Computed values

We ran r2SCAN + harmonic transition-state theory on a Si dangling bond bonded to two C atoms and one N atom near the interface between nitrided SiO2 and 4H-SiC(11-20) (0.6 Å into the 4H-SiC from interface 2, total charge 0, reaction: Si• + H2O → Si-OH + H) (remark: one path at one site in one model; the bonds that change differ from those named; an end point may not be fully relaxed; the reactants have a lower arrangement; only H's modes are counted; no tunnelling; not checked against measurements) and found that its kinetic isotope effect on the forward rate, hydrogen over deuterium (at 125 °C) is 4.9 and its kinetic isotope effect on the forward rate, hydrogen over deuterium (at 400 °C) is 2.7.
We ran r²SCAN on substitutional Mg on the W site in amorphous W2N (mean over sites) (remark: not checked against measurements; a learned potential made the glass; only 2 sites gave a value; sites were chosen for an easy hop of the host's atom) and found that its binding energy to a neighbouring W vacancy (positive if they attract) is 0.13 eV, its barrier to hop into a neighbouring W vacancy is 0.66 eV and its activation energy of the vacancy hop relative to W's own (barrier difference less binding) is -1.73 eV.
We ran r2SCAN+rVV10 on a free-standing (011) film of 8 cation layers cut from monoclinic (P21/c) ZrO2 (bare) (remark: not checked against measurements) and found that its effective coordination number in cation layer 1 (counted from the surface, mean of both faces) is 5.2, its effective coordination number in cation layer 2 (counted from the surface, mean of both faces) is 6.4, its effective coordination number in cation layer 3 (counted from the surface, mean of both faces) is 6.8 and its effective coordination number in cation layer 4 (counted from the surface, mean of both faces) is 6.8.
We ran r2SCAN-D4//ωB97X-D3(BJ) on gaseous GaH2F (name: fluorodihydridogallium) (remark: this method's mean absolute error is over its lab check's limit) and found that its vertical ionization energy is 11.36 eV.
We ran PBEsol ΔSCF on r2SCAN+rVV10 geometries on a Hf atom (bonded to 4 I, and to O of the surface) of intact adsorbed HfI4 on Si(100)-2×1 surface saturated with H–Si–Si–OH dimers, all oriented the same way within a row (coverage 0.85 per nm²) (remark: not checked against measurements; less sure, as electrons probably drifted into a level that the hole pulls down; less sure for a transition metal in a compound) and found that its core-level Hf 4f7/2 binding-energy shift (relative to Hf bonded to 4 I in gaseous HfI4) is -1.77 eV.
We ran r2SCAN+rVV10 on Hf(OMe)4 adsorbed on amorphous Si2N2O with 1.7 NH2, 3.4 OH and 3.4 NH per nm² (coverage 0.85 per nm², intact) (remark: not checked against measurements; one small patch, and a learned potential made the glass; counts from the monomer, though the vapour can be largely dimers; the surface is metastable, as it has a lower form) and found that its adsorption energy (negative if bound) is -1.57 eV.
We ran scalar-relativistic Hartree-Fock on a free pair of neutral tellurium and xenon atoms (lowest electronic state found, head-on collision, by centre-of-mass energy) (remark: not checked against measurements) and found that its distance of closest approach (at 1 eV) is 2.995 Å, its distance of closest approach (at 3 eV) is 2.436 Å, its distance of closest approach (at 10 eV) is 2.008 Å, its distance of closest approach (at 30 eV) is 1.684 Å, its distance of closest approach (at 100 eV) is 1.330 Å and its distance of closest approach (at 300 eV) is 1.033 Å.
When the reaction SiCl3F* → SiCl3* + F* on Si-terminated PtSi(011) (axes b < a < c) is calculated with r2SCAN+rVV10//rev-vdW-DF2 (remark: not checked against measurements), the reaction energy (each species adsorbed separately) is -1.50 eV.
When (cyclopentadienyl)tris(dimethylamido)hafnium adsorbed on a full inhibitor layer of (dimethylamino)trimethylsilane (bound by SiMe3(NMe2) → SiC5H14N* + ½ H2; 1.9 per nm²) on clean Ru(0001) (1.57 nm² cell) is calculated with r2SCAN+rVV10 (remark: not checked against measurements), the molecular adsorption energy (negative if bound) is -0.26 eV.
When inward diffusion of H at the Si-terminated tetragonal WSi2(112) surface (1.2 H atoms/nm², from its most stable site on the surface to that up to 2.15 Å deep) is calculated with r2SCAN+rVV10 on rescaled rev-vdW-DF2 geometries (remark: not checked against measurements), the overall barrier (without zero-point energy) is 2.01 eV.
We ran r2SCAN + harmonic transition-state theory on V_O near the interface of orthorhombic Hf0.5Zr0.5O2 with its (100) face on amorphous SiO2 (3.0 Å into the orthorhombic Hf0.5Zr0.5O2 from interface 1, total charge +1, reaction: H in the O vacancy → the vacancy + H on a nearby anion) (remark: one path at one site in one model; only H's modes are counted; no tunnelling; not checked against measurements) and found that its kinetic isotope effect on the forward rate, hydrogen over deuterium (at 125 °C) is 0.6, its kinetic isotope effect on the forward rate, hydrogen over deuterium (at 400 °C) is 0.9, its kinetic isotope effect on the reverse rate, hydrogen over deuterium (at 125 °C) is 1.8 and its kinetic isotope effect on the reverse rate, hydrogen over deuterium (at 400 °C) is 1.6.
We ran DD-r2SCAN on a bismuth substitutional on silicon (BiSi) in beta-silicon nitride (net spin 1 μB at charge -2 and 0 μB at charge -3) (remark: it has rearranged away from the named sites; one vibration describes it poorly; such barriers missed their lab check, and real ones can be far lower) and found that its classical capture barrier from the configuration-coordinate curves (electron capture at charge -2) is 0.02 eV and its Marcus capture barrier (electron capture at charge -2) is 0.00 eV.
When oxygen vacancy (V_O) close to the interface between amorphous HfO2 and amorphous InGaZn4O7 (1.0 Å into the amorphous HfO2 from interface 1, at a site bonded to 2 Hf + 1 Zn) is calculated with HSE06 (remark: one site in one model; one charge is only metastable; the defect moves or rebonds away from this site; not converged with the cell's size; a lower structure may be missing; this method missed its lab check; includes rebonding), the mass-weighted displacement ΔQ between the charge states (+2/0) is 23.0 amu^½ Å.
When a Hf atom (bonded to 5 O at 2.02 to 2.44 Å and 1 Hf at 3.73 Å; 2.1 Å from the defect's centre; 1.5 Å into the monoclinic HfO2 from the interface) at an O vacancy (charge -2; 1.8 Å into the monoclinic HfO2 from the interface) in a stack of monoclinic HfO2(001) on amorphous SiO2 is calculated with r2SCAN ΔSCF on HSE06 geometries (remark: atoms' shifts narrowly missed their lab check; one small model of the interface; the frozen core made Hf's shifts 21% too large in test molecules), the core-level Hf 4f binding-energy shift (relative to the mean line inside the monoclinic HfO2 without the defect) is -1.65 eV.
We ran r²SCAN on carbon (space group No. 227) (under a constant hydrostatic tension of 2 GPa, in tension along [100], other stresses relaxed, stress and strain counted from the hydrostatic state) (remark: not checked against measurements) and found that its ideal tensile strength (first peak of the true stress) is 209.5 GPa and its engineering tensile strain at the peak stress is 37.5 %.
We ran PBEsol on P21/c HfO2 with 12.5% of the cations replaced by Ce (clamped to the polar phase's (111) plane at 0% biaxial strain, in its own lowest orientation, one quasi-random Hf28Ce4O64 cell) (remark: not checked against measurements; the monoclinic phase is strongly distorted) and found that its mean static permittivity (at fixed strain) is 36.4, its static permittivity normal to the film (at fixed strain, with its long axis at about 55° to the film's normal, its twofold axis at about 55° to the film's normal and the normal within its acute angle) is 28.5, its mean optical permittivity is 5.30, its lowest principal static permittivity (at fixed strain) is 19.2, its middle principal static permittivity (at fixed strain) is 26.4 and its highest principal static permittivity (at fixed strain) is 63.5.
We ran r2SCAN+rVV10 on the reaction Si2H6(g) → Si2H5* + H* (dissociative adsorption) at the two atoms of one dimer (bare Si and bare Si) on adsorbate-free Si(001)-2×1 with one Ge atom on the nearest crystallographically similar top site not bonded to the site (2.36 nm² cell) (remark: this method missed its lab check on barriers) and found that its activation barrier (from the adsorbed state) is 0.20 eV, its transition-state energy (relative to the separated reactants) is -0.43 eV, its reverse barrier is 2.08 eV and its overall barrier (largest rise from any state to a later one) is 0.20 eV.
When the gas-phase reaction GeCl2(NHMe2) → GeCl2 + HNMe2 is calculated with PBE0-D3(BJ), the Ge-N distance to the leaving ligand in the reactant is 2.164 Å, the total Wiberg-Mayer bond order to the leaving ligand is 0.51, the relaxed force constant of the bond that breaks is 90 N/m, the Bader charge on the leaving ligand in the reactant is 0.15 e and the electronic dissociation energy to unrelaxed fragments is 132 kJ/mol.
We ran r2SCAN molecular dynamics on the recoil ejection of O from the surface of α-cristobalite SiO2(101) with 4.9 single silanols per nm² (kick along the outward normal to the O atom, which has 2 O-Si bonds to the surface and lies 1.50 Å below the highest atom, 1.63 nm² cell at 0 K, one trajectory after a recoil of 12.07 eV) and found that its greatest force pulling the O back is 7.78 eV/Å, its rise of the O at the greatest force is 0.98 Å, its angle of its flight from the normal (as the O comes clear) is 36 degrees, its kinetic energy of its lateral motion (as the O comes clear) is 0.17 eV, its kinetic energy of the slab (as the O comes clear) is 2.41 eV and its largest displacement in the slab (as the O comes clear) is 0.83 Å.
When the gas-phase dissociation MoCl3(PMe3)2 → MoCl3(PMe3) + PMe3 is calculated with ωB97M-V//ωB97X-D3(BJ) (remark: not checked against measurements; a ground state's spin is unsure), the bond dissociation energy at 0 K is 1.49 eV.
When an O vacancy in amorphous InGaZnO4 of low density (5.53 g/cm³) (168-atom sample no. 8, Fermi level at the conduction band minimum, against ½O2) is calculated with HSE06 (remark: a learned potential made the glass; not checked against measurements), the formation energy at the most stable site (charge +2) is 2.86 eV and the formation energy at the most stable site (charge 0) is 2.60 eV.
We ran RPBE//rev-vdW-DF2 on the (101) surface of TiSi (space group Pnma) (outer planes as cut: Ti/Ti/TiSi/Si at depths of 0.0/0.4/1.4/1.8 Å, axes: 6.5 × 3.6 × 5.0 Å) (remark: not checked against measurements) and found that its work function is 3.45 eV.
We ran HISS on interstitial O in amorphous In-Ga-Zn oxide (In:Ga:Zn = 2:1:2) (at a site where it rests at charge 0 as a peroxide ion, with O bonded to Zn at 2.10 Å, In at 2.20 Å, In at 2.21 Å, and O bonded to In at 2.28 Å, In at 2.41 Å, In at 2.51 Å, Fermi level at the conduction band minimum, against ½O2) (remark: a learned potential made the glass; not checked against measurements, and a related check on crystals missed; a single hole may be bound too weakly; one site in one model) and found that its formation energy (charge -1) is 0.50 eV.
When S on O's site in monoclinic HfO2 (space group P21/c) (on the O site with 3 Hf neighbours at a mean 2.08 Å, net spin 0 μB at charge +2 and 1 μB at charge +1) is calculated with DD-r2SCAN (remark: it has rearranged away from the named sites; one charge is never the lowest (negative U)), the transition level above valence band (+2/+1) is 2.87 eV and the transition level below conduction band (+2/+1) is 3.71 eV.